- Ru (P6_3/mmc, no. 194), H-N interstitial pair, 96-site supercell, 4.26 Å apart, sharing no host neighbours, H beside 6 Ru, N beside 6 Ru: RPBE on rescaled r2SCAN geometries (remark: not checked against measurements) E_bind (> 0 attractive, < 0 repulsive) 0.012 eV
- bare (0001) β-Si3N4, surface N atom (bonded to 2 Si, and to C of the adsorbate; 0.3 Å below the adsorbate-free surface's top heavy atom) beside reacted hexafluorobutadiene (split into C2F3 (on N and Si), C2F2 (on N and Si) and F (on Si)), coverage 0.67 per nm²: r2SCAN+rVV10 (remark: the surface is metastable, as it has a lower form; other products may be lower) distance from N to its nearest bonded Si neighbour 1.74 Å, d_max(N–Si) 1.75 Å, distance from surface N to the bonded C atom of the adsorbate 1.38 Å
- gas-phase ligand exchange Rh(C2H4)2(acac) + Si2H6 → RhH(C2H4)2 + CH3C(O)CHC(CH3)OSiH2SiH3, acac: acetylacetonate: transition-state theory with Eckart tunneling on ωB97M-V//ωB97X-D3(BJ) (remark: not checked against measurements) log10 of the per-collision reaction probability at 100 °C in the high-pressure limit -17.3, log10 of the per-collision reaction probability at 200 °C in the high-pressure limit -14.8, log10 of the per-collision reaction probability at 300 °C in the high-pressure limit -13.2, log10 of the per-collision reaction probability at 400 °C in the high-pressure limit -12.0
- Si(100)-(2×1), with one H on each dimer atom, Cl atom (in Cl2Sb; bonded to Sb; one of 2 alike) of the adsorbed product of the step Si-H* + SbCl3 → Si-SbCl2* + HCl, coverage 0.85 per nm²: r2SCAN ΔSCF on r2SCAN+rVV10 geometries (remark: its lab check passed, but had no case like this; the product may have lower forms; less sure, as electrons probably drifted into a level that the hole pulls down) BE(Cl 2p3/2) relative to E_vac of the surface prior to adsorption (single-line experimental calibration) 203.67 eV
- amorphous InGaZnO_x (In/Ga/Zn molar ratio 1/2/1), In atom (bonded to 5 O; 3.03 Å from the defect) at an O vacancy holding two H (charge +2; as one H on metal and a hydroxyl; the missing O was bonded to 2 In, 1 Ga and 1 Zn; nearest metals Zn at 2.0 Å, In at 2.2 Å, In at 2.3 Å, Ga at 2.5 Å and In at 3.4 Å): LAK on r2SCAN geometries (remark: such values missed their lab check, which had only other elements; a learned potential made the glass) ¹¹⁵In NMR quadrupolar coupling parameter C_Q -237 MHz
- vacancy-compensated In-doped HfO2 (monoclinic, P21/c) with 6.25% In on cation sites and 1.56% vacancies on O sites, clamped to the polar phase's (111) plane at 0% biaxial strain, in its own lowest orientation, one quasi-random Hf30In2O63 cell: HSE06 on r2SCAN+rVV10 geometries (remark: not checked against measurements; the monoclinic phase is strongly distorted) calculated E_gap (counting any defect levels) 5.11 eV
- amorphous In-Zn oxide (In:Zn = 1:5), Zn atom (bonded to 3 O; to 5 O without the defect; 3.19 Å from the defect) at an O vacancy holding one H (charge +1; as H on metal; the missing O was bonded to 1 In and 3 Zn; nearest metals In at 2.0 Å, Zn at 2.1 Å, Zn at 2.3 Å, Zn at 3.1 Å and Zn at 3.2 Å): r2SCAN meta-GGA (remark: not checked against measurements; a learned potential made the glass; without the cell's charged background, about 0.2 eV higher per unit of positive charge; with the core hole its sign may differ) initial-state Zn 1s core-level binding energy shift relative to the Zn average in the defect-free film 0.86 eV, initial-state Zn 1s core-level shift (CLS) from the same atom's binding energy in the pristine structure 0.89 eV
- splitting of chemisorbed AlH2I into adsorbed AlH2 and an iodine adatom on Al-terminated Ni2Al3(10-11): r2SCAN+rVV10//rev-vdW-DF2 (remark: this method puts whole depositions too far uphill) reaction energy at infinite separation of the adsorbed species -0.28 eV